Simulation summary

- CaGe(SO4)3 in R3c: r2SCAN bulk modulus 71 GPa